r²SCAN+rVV10 predicts that Si2H7NS in Cc, No. 9 ((001) plane strained biaxially by +0.75%) (remark: doubtful) has a hole effective mass (harmonic mean over directions) of 1.798 m_0.

rVV10 predicts that TiVSn2S8 in P-3m1, No. 164 (remark: without LO-TO splitting) has a highest phonon wavenumber at q = 0 (without LO–TO splitting) of 356 cm-1.

In experiments on CuAlSe2 (chalcopyrite, I-42d), the refractive index is 2.6. hybrid DFT (HSE06) predicts that CuAlSe2 in P63/mmc, No. 194 has an E_onset (α = 10 μm⁻¹) of 3.514 eV, a reflectivity at 589 nm of 20.39 %, a real part of the complex refractive index at 589 nm of 2.647, an imaginary part of the refractive index at 589 nm of 0.000, a real part of the complex refractive index at 193 nm of 2.390 and an imaginary part of the refractive index at 193 nm of 2.011.

DFT (r2SCAN) predicts that SrO2 in I4/mmm, No. 139 (pressure: 3 GPa) (remark: doubtful) has a hole effective mass (harmonic mean over directions) of 2.359 m_0.

DFT-PBEsol gives Li2SnF6 in P321 a formation energy per atom of -2.7 eV/atom.

r²SCAN+rVV10 gives NbWSn2Te8 in Pmm2, No. 25 a mean density of states in a window of roughly ±0.4 eV centred on EF of 0.573 states/eV per atom.

HSE06+D3(BJ) predicts that AgF2 in Cmce, No. 64 (under biaxial strain of +1.5% in the (010) plane, other dimensions fixed) has a mean density of states in a window of roughly ±0.2 eV centred on EF of 0.369 states/eV per atom, an E_strained − E_unstrained of 2.588 meV per atom and an average in-plane stress (σxx + σyy)/2 (tensile > 0) of 1.959 GPa.

MACE-MPA-0 (machine-learned potential) predicts that LaZr2Al in Cmcm (remark: doubtful: the cell is unstable against strain in DFT) has a compression modulus of 61 GPa.